With r2SCAN+rVV10, we obtain for Ga15HfSe40 [P1] a bulk elastic modulus of 20 GPa.

Calculations on LaMg5Pd2 [Immm] with DFT (r2SCAN) yield a bulk elastic modulus of 57 GPa.

Calculations on SrPt2As2 [P2_1/c] with r2SCAN+rVV10 yield a bulk elastic modulus of 112 GPa.

Calculations on tantalum monoxide (TaO) [Pm-3m] with DFT-PBEsol yield a bulk elastic modulus of 284 GPa.

Calculations on AgCd3(H2PO3)8·4H2O [P1] with r2SCAN+rVV10 yield a bulk elastic modulus of 38 GPa.

Calculations on Mn2Ge [P6_3/mmc] with DFT (r2SCAN) yield a bulk elastic modulus of 87 GPa.

With DFT (r2SCAN), we obtain for ZrMnSi [Pnma] a bulk elastic modulus of 127 GPa.

With DFT (r2SCAN), we obtain for YSbO4 [P-1] a bulk elastic modulus of 160 GPa.

With DFT (LDA), we obtain for CaHf(BO3)2 [R-3] a bulk elastic modulus of 135 GPa.

Calculations on Ti5Ge3 [P6_3/mcm] with DFT-PBEsol yield a bulk elastic modulus of 142 GPa.

With DFT (r2SCAN), we obtain for LaPd2Ge2 [I4/mmm] a bulk elastic modulus of 114 GPa.

Calculations on G-phase Zr6Co16Ge7 with DFT (r2SCAN) yield a bulk elastic modulus of 175 GPa.